DFT (LDA) run on Y-doped, O-deficient tetragonal Hf0.5Zr0.5O2 (P42/nmc) with Y on 12.5% of cation sites and compensating vacancies on 3.12% of O sites, epitaxially strained to the (111) plane of the polar phase at 0% biaxial strain, in its own lowest-energy orientation, single Hf14Zr14Y4O62 SQS (remark: the same calculation in r2SCAN+rVV10 missed its lab check; the tetragonal cell is distorted, and is tetragonal only on average) finished: tr(ε^S)/3 (static, relative) = 28.0, static permittivity normal to the film at fixed strain, with its fourfold axis at about 55° to the film's normal = 27.1, lowest principal static κ at fixed strain = 26.6, intermediate principal value of the clamped static dielectric tensor = 26.8, highest principal static relative permittivity at constant strain = 30.5
DFT-r2SCAN run on monoclinic (P21/c) Hf0.5Zr0.5O2 with Sr on 3.12% of the cation sites and compensating vacancies on 1.56% of the O sites, clamped to the polar phase's (111) plane at +2% biaxial strain, in its own lowest orientation, one quasi-random Zr16Hf15SrO63 cell (remark: not checked against measurements) finished: tr(ε^S)/3 (static, relative) = 20.2, out-of-plane static permittivity at fixed strain, long axis about 55° and twofold axis about 55° from the film normal, with the normal inside the obtuse monoclinic angle = 21.3, mean electronic dielectric constant = 4.79, lowest principal static κ at fixed strain = 16.9, intermediate principal value of the clamped static dielectric tensor = 21.6, highest principal static relative permittivity at constant strain = 22.1
DFT (LDA) run on O-deficient, Mg-doped monoclinic HfO2 (P21/c), 6.25% of cation sites holding Mg and 3.12% of O sites empty for charge neutrality, epitaxially strained to the (111) plane of the polar phase at 0% biaxial strain, in its own lowest-energy orientation, single Hf30Mg2O62 SQS (remark: not checked against measurements; the monoclinic phase is strongly distorted) finished: tr(ε^S)/3 (static, relative) = 28.0, clamped out-of-plane static permittivity, long axis ≈55° and twofold axis ≈55° from the film normal, normal within its acute angle = 23.3, mean electronic dielectric constant = 4.89, lowest principal static κ at fixed strain = 17.4, intermediate principal value of the clamped static dielectric tensor = 25.4, highest principal static relative permittivity at constant strain = 41.3
DFT (LDA) run on BaSnO3 (perovskite), epitaxial (001) film at 0% misfit strain, I4/mcm symmetry, apc ≤ bpc, single-domain state at 0 K, strain held fixed (remark: not checked against measurements; its symmetry isn't settled) finished: average total (electronic + ionic) dielectric constant = 20.4, out-of-plane static κ = 20.5, static relative permittivity along the a axis = 20.2, static permittivity in the b direction = 20.5, c-axis static dielectric constant = 20.5
r²SCAN+rVV10 with PBEsol's Born charges and ε∞ run on perovskite BaTiO3 with 1 Ti replaced by Ga and 1 O by F in a supercell of 8 formula units, lowest-energy configuration found, relaxed at zero stress, space group Cm, pseudocubic axes a ≤ b ≤ c, single domain, clamped, 0 K (remark: this method missed its lab check; functionals disagree over twofold along one direction; the cell is polar, so this may be a frozen ferroelectric's response) finished: average total (electronic + ionic) dielectric constant = 80.5, static relative permittivity along the a axis = 107, static permittivity in the b direction = 107, c-axis static dielectric constant = 27.1
r²SCAN+rVV10 run on monoclinic (P21/c) ZrO2 with N on 3.12% of the anion sites and F on 3.12% of the anion sites, stress-free, Zr32O60N2F2 cell finished: tr(ε^S)/3 (static, relative) = 19.5, lowest principal static κ at fixed strain = 16.3, intermediate principal value of the clamped static dielectric tensor = 20.7, highest principal static relative permittivity at constant strain = 21.5
DFT (LDA) run on rutile-structured TiO2 with Ti-site Sn substitution (4 in 8 f.u.), one stress-free SQS cell, Cm symmetry, axes of ideal rutile with a ≤ b, monodomain, T = 0 K, fixed strain (remark: the same calculation in r2SCAN+rVV10 missed its lab check; the cell is polar, so this may be a frozen ferroelectric's response; undoped rutile TiO2 comes out much too soft) finished: average total (electronic + ionic) dielectric constant = 43.3, static relative permittivity along the a axis = 44.0, static permittivity in the b direction = 44.0, c-axis static dielectric constant = 41.8
r²SCAN+rVV10 with PBEsol's Born charges and ε∞ run on rutile TiO2 with 2 Ti replaced by Bi and 1 oxygen vacancy in a supercell of 12 formula units, lowest arrangement found, stress-free, space group Pm, the ideal rutile cell's axes a ≤ b, single domain at 0 K and fixed strain (remark: this method missed its lab check; the rutile cell is partly reconstructed; the rutile cell can't hold a distortion that may lower it; a very soft mode makes the permittivity uncertain along one axis; functionals disagree on whether it's polar; the cell is polar, so this may be a frozen ferroelectric's response; its symmetry isn't settled; undoped rutile TiO2 comes out much too soft) finished: average total (electronic + ionic) dielectric constant = 56.1, static relative permittivity along the a axis = 61.4, static permittivity in the b direction = 61.4, c-axis static dielectric constant = 45.6
DFT-HSE06 run on 6.25 cat.% Ge-doped tetragonal ZrO2 (P42/nmc), dopants filling adjacent cation planes in turn normal to the polar-phase c axis, unstrained Zr30Ge2O64 supercell (remark: the same calculation in r2SCAN+rVV10 missed its lab check) finished: tr(ε^S)/3 (static, relative) = 41.2, lowest principal static κ at fixed strain = 19.5, intermediate principal value of the clamped static dielectric tensor = 48.9, highest principal static relative permittivity at constant strain = 55.3
r²SCAN+rVV10 run on polar orthorhombic (Pca21) Hf0.5Zr0.5O2 with Ba on 6.25% of the cation sites and Ta on 12.5% of the cation sites, stress-free, one quasi-random Hf13Zr13Ta4Ba2O64 cell finished: tr(ε^S)/3 (static, relative) = 25.4, κ along the long axis a (static, fixed strain) = 22.6, static relative permittivity εr along the b axis at constant strain = 27.7, clamped static relative permittivity along the polar axis c = 25.9
DFT (LDA) run on Ca-doped, O-deficient tetragonal Hf0.5Zr0.5O2 (P42/nmc) with Ca on 6.25% of cation sites and compensating vacancies on 3.12% of O sites, σ = 0, single SQS configuration, Hf15Zr15Ca2O62 (remark: the same calculation in r2SCAN+rVV10 missed its lab check; the tetragonal cell is distorted, and is tetragonal only on average) finished: tr(ε^S)/3 (static, relative) = 33.7, lowest principal static κ at fixed strain = 25.4, intermediate principal value of the clamped static dielectric tensor = 30.7, highest principal static relative permittivity at constant strain = 45.0
r²SCAN+rVV10 run on Al-doped, O-deficient tetragonal ZrO2 (P42/nmc) with Al on 6.25% of cation sites and compensating vacancies on 1.56% of O sites, epitaxially strained to the (111) plane of the polar phase at -2% biaxial strain, in its own lowest-energy orientation, single Zr30Al2O63 SQS (remark: this method missed its lab check) finished: tr(ε^S)/3 (static, relative) = 47.0, static permittivity normal to the film at fixed strain, with its fourfold axis at about 55° to the film's normal = 64.9, lowest principal static κ at fixed strain = 19.2, intermediate principal value of the clamped static dielectric tensor = 37.5, highest principal static relative permittivity at constant strain = 84.4
DFT (LDA) run on rutile TiO2 with 1 Ti replaced by Pb and 1 oxygen vacancy in a supercell of 8 formula units, clamped single-domain crystal at 0 K, lowest-energy atomic arrangement found, optimized at zero stress, space group Cm, referred to ideal rutile axes a ≤ b (remark: the same calculation in r2SCAN+rVV10 missed its lab check; the rutile cell is partly reconstructed; the cell is polar, so this may be a frozen ferroelectric's response; undoped rutile TiO2 comes out much too soft) finished: average total (electronic + ionic) dielectric constant = 54.7, static relative permittivity along the a axis = 51.6, static permittivity in the b direction = 51.6, c-axis static dielectric constant = 60.8
DFT (LDA) run on O-deficient, Gd-doped monoclinic Hf0.5Zr0.5O2 (P21/c), 12.5% of cation sites holding Gd and 3.12% of O sites empty for charge neutrality, epitaxially strained to the (001) plane of the polar phase at +2% biaxial strain, in its own lowest-energy orientation, single Hf14Zr14Gd4O62 SQS (remark: not checked against measurements) finished: tr(ε^S)/3 (static, relative) = 18.3, static out-of-plane κ at fixed strain, long and twofold axes in the film plane = 20.4, mean electronic dielectric constant = 4.99, lowest principal static κ at fixed strain = 15.9, intermediate principal value of the clamped static dielectric tensor = 18.5, highest principal static relative permittivity at constant strain = 20.4
DFT (LDA) run on HfO2 (polar orthorhombic, Pca2_1) co-doped with Y on 12.5% and Ce on 6.25% of cation sites, with charge-compensating vacancies on 3.12% of the O sublattice, σ = 0, single SQS configuration, Hf26Y4Ce2O62 (remark: the polar phase is strongly distorted) finished: tr(ε^S)/3 (static, relative) = 26.1, κ along the long axis a (static, fixed strain) = 21.1, static relative permittivity εr along the b axis at constant strain = 27.4, clamped static relative permittivity along the polar axis c = 29.6
DFT-PBEsol run on polar orthorhombic HfO2 (space group 29) with a cation-site Ti fraction of 6.25%, (111) film, biaxial strain ε = -2%, one quasi-random cation arrangement in a Hf30Ti2O64 cell (remark: not checked against measurements) finished: tr(ε^S)/3 (static, relative) = 22.6, out-of-plane static relative permittivity of the film, strain-clamped = 24.5, mean electronic dielectric constant = 5.31, κ along the long axis a (static, fixed strain) = 20.4, static relative permittivity εr along the b axis at constant strain = 24.9, clamped static relative permittivity along the polar axis c = 22.7
r²SCAN+rVV10 with PBEsol's Born charges and ε∞ run on coherent, periodic (001) multilayer of perovskite-phase SrTiO3 and BaTiO3, 2 and 2 cation planes in turn, stress-free, space group Cm, pseudocubic axes a ≤ b, single domain at 0 K and fixed strain (remark: this method missed its lab check; functionals disagree over twofold along one direction; the cell is polar, so this may be a frozen ferroelectric's response; omits the quantum motion that keeps real SrTiO3 non-polar) finished: average total (electronic + ionic) dielectric constant = 104, static permittivity ε⊥ perpendicular to the layers = 72.7, static relative permittivity along the a axis = 120, static permittivity in the b direction = 120, c-axis static dielectric constant = 72.6
DFT-PBEsol run on Cr-doped, O-deficient tetragonal HfO2 (P42/nmc) with Cr on 18.8% of cation sites and compensating vacancies on 4.69% of O sites, σ = 0, single SQS configuration, Hf26Cr6O61 (remark: the same calculation in r2SCAN+rVV10 missed its lab check; the tetragonal cell is distorted, and is tetragonal only on average) finished: tr(ε^S)/3 (static, relative) = 29.3, lowest principal static κ at fixed strain = 19.5, intermediate principal value of the clamped static dielectric tensor = 27.8, highest principal static relative permittivity at constant strain = 40.5
r²SCAN+rVV10 run on Hf0.5Zr0.5O2 (polar orthorhombic, Pca2_1) co-doped with Gd on 6.25% and Ce on 3.12% of cation sites, with charge-compensating vacancies on 1.56% of the O sublattice, σ = 0, single SQS configuration, Zr15Hf14Gd2CeO63 finished: tr(ε^S)/3 (static, relative) = 23.9, κ along the long axis a (static, fixed strain) = 20.7, static relative permittivity εr along the b axis at constant strain = 25.0, clamped static relative permittivity along the polar axis c = 25.9
r²SCAN+rVV10 run on tetragonal P42/nmc Hf0.5Zr0.5O2 with Ge substituting 18.8% of the cations, σ = 0, single SQS configuration, Hf13Zr13Ge6O64 (remark: this method missed its lab check; the tetragonal cell is distorted, and is tetragonal only on average) finished: tr(ε^S)/3 (static, relative) = 28.4, lowest principal static κ at fixed strain = 17.2, intermediate principal value of the clamped static dielectric tensor = 30.1, highest principal static relative permittivity at constant strain = 38.1
DFT (LDA) run on Ga-doped, O-deficient tetragonal ZrO2 (P42/nmc) with Ga on 12.5% of cation sites and compensating vacancies on 3.12% of O sites, epitaxially strained to the (001) plane of the polar phase at -2% biaxial strain, in its own lowest-energy orientation, single Zr28Ga4O62 SQS (remark: the same calculation in r2SCAN+rVV10 missed its lab check; the tetragonal cell is distorted, and is tetragonal only on average) finished: tr(ε^S)/3 (static, relative) = 27.1, static relative permittivity perpendicular to the film (constant strain, fourfold axis normal to the film) = 24.0, lowest principal static κ at fixed strain = 23.9, intermediate principal value of the clamped static dielectric tensor = 27.4, highest principal static relative permittivity at constant strain = 30.0
r²SCAN+rVV10 run on ZrO2 (polar orthorhombic, Pca2_1) co-doped with Al on 6.25% and Si on 3.12% of cation sites, with charge-compensating vacancies on 1.56% of the O sublattice, σ = 0, single SQS configuration, Zr29Al2SiO63 (remark: the polar phase is strongly distorted) finished: tr(ε^S)/3 (static, relative) = 30.6, κ along the long axis a (static, fixed strain) = 20.3, static relative permittivity εr along the b axis at constant strain = 29.5, clamped static relative permittivity along the polar axis c = 41.9
r²SCAN+rVV10 with PBEsol's Born charges and ε∞ run on TiO2:P,N (rutile, 1 P_Ti + 1 N_O in 8 f.u.), stress-free P1 phase, most stable arrangement tested, ideal rutile frame with a ≤ b, single-domain state at fixed strain and 0 K (remark: this method missed its lab check; the cell is polar, so this may be a frozen ferroelectric's response; undoped rutile TiO2 comes out much too soft) finished: average total (electronic + ionic) dielectric constant = 67.7, static relative permittivity along the a axis = 52.1, static permittivity in the b direction = 79.0, c-axis static dielectric constant = 72.0
DFT (LDA) run on a (001) superlattice of rock-salt SrO and BaO, 3 and 1 cation planes in turn, stress-free, space group P4/mmm, pseudocubic axes a ≤ b, single domain at 0 K and fixed strain (remark: not checked against measurements; a very soft mode makes the permittivity uncertain normal to the layers; functionals disagree over twofold along one direction) finished: average total (electronic + ionic) dielectric constant = 181, static permittivity ε⊥ perpendicular to the layers = 487, static relative permittivity along the a axis = 27.6, static permittivity in the b direction = 27.6, c-axis static dielectric constant = 487
DFT (LDA) run on tetragonal P42/nmc ZrO2 with Ce substituting 9.38% of the cations, σ = 0, single SQS configuration, Zr29Ce3O64 (remark: the same calculation in r2SCAN+rVV10 missed its lab check) finished: tr(ε^S)/3 (static, relative) = 37.5, lowest principal static κ at fixed strain = 23.7, intermediate principal value of the clamped static dielectric tensor = 40.9, highest principal static relative permittivity at constant strain = 48.0
DFT-r2SCAN run on ZrO2 (polar orthorhombic Pca2₁) doped with Zn on 3.12% of the cation sublattice and charge-balanced by vacancies on 1.56% of O sites, σ = 0, single SQS configuration, Zr31ZnO63 finished: tr(ε^S)/3 (static, relative) = 25.8, κ along the long axis a (static, fixed strain) = 21.5, static relative permittivity εr along the b axis at constant strain = 27.4, clamped static relative permittivity along the polar axis c = 28.5
r²SCAN+rVV10 run on tetragonal (P42/nmc) Hf0.5Zr0.5O2 with Eu on 18.8% of the cation sites and compensating vacancies on 4.69% of the O sites, stress-free, one quasi-random Hf13Zr13Eu6O61 cell (remark: this method missed its lab check; the tetragonal cell is distorted, and is tetragonal only on average; nearer to cubic than to tetragonal) finished: tr(ε^S)/3 (static, relative) = 30.6, lowest principal static κ at fixed strain = 26.9, intermediate principal value of the clamped static dielectric tensor = 30.9, highest principal static relative permittivity at constant strain = 33.9
DFT-r2SCAN run on O-deficient, Gd-doped monoclinic ZrO2 (P21/c), 6.25% of cation sites holding Gd and 1.56% of O sites empty for charge neutrality, epitaxially strained to the (111) plane of the polar phase at +2% biaxial strain, in its own lowest-energy orientation, single Zr30Gd2O63 SQS (remark: not checked against measurements) finished: tr(ε^S)/3 (static, relative) = 21.3, out-of-plane static permittivity at fixed strain, long axis about 55° and twofold axis about 55° from the film normal, with the normal inside the obtuse monoclinic angle = 21.9, mean electronic dielectric constant = 4.92, lowest principal static κ at fixed strain = 18.2, intermediate principal value of the clamped static dielectric tensor = 22.6, highest principal static relative permittivity at constant strain = 23.2
r²SCAN+rVV10 run on monoclinic (P21/c) ZrO2 with Ca on 6.25% of the cation sites and W on 6.25% of the cation sites, stress-free, one quasi-random Zr28Ca2W2O64 cell finished: tr(ε^S)/3 (static, relative) = 20.9, lowest principal static κ at fixed strain = 16.8, intermediate principal value of the clamped static dielectric tensor = 22.4, highest principal static relative permittivity at constant strain = 23.6
DFT (LDA) run on P21/c monoclinic ZrO2 with cation-site Ta (3.12%) and anion-site N (1.56%), σ = 0, single SQS configuration, Zr31TaO63N finished: tr(ε^S)/3 (static, relative) = 19.8, lowest principal static κ at fixed strain = 16.0, intermediate principal value of the clamped static dielectric tensor = 20.8, highest principal static relative permittivity at constant strain = 22.5
DFT (LDA) run on Mg-doped, O-deficient tetragonal Hf0.5Zr0.5O2 (P42/nmc) with Mg on 3.12% of cation sites and compensating vacancies on 1.56% of O sites, epitaxially strained to the (111) plane of the polar phase at +1% biaxial strain, in its own lowest-energy orientation, single Zr16Hf15MgO63 SQS (remark: the same calculation in r2SCAN+rVV10 missed its lab check; the tetragonal cell is distorted, and is tetragonal only on average) finished: tr(ε^S)/3 (static, relative) = 35.6, static permittivity normal to the film at fixed strain, with its fourfold axis at about 55° to the film's normal = 31.3, lowest principal static κ at fixed strain = 20.7, intermediate principal value of the clamped static dielectric tensor = 39.7, highest principal static relative permittivity at constant strain = 46.2
DFT (LDA) run on polar orthorhombic ZrO2 (space group 29) with a cation-site Ce fraction of 12.5%, (111) film, biaxial strain ε = -2%, one quasi-random cation arrangement in a Zr28Ce4O64 cell (remark: not checked against measurements) finished: tr(ε^S)/3 (static, relative) = 29.5, out-of-plane static relative permittivity of the film, strain-clamped = 28.7, mean electronic dielectric constant = 5.80, κ along the long axis a (static, fixed strain) = 22.6, static relative permittivity εr along the b axis at constant strain = 28.3, clamped static relative permittivity along the polar axis c = 37.4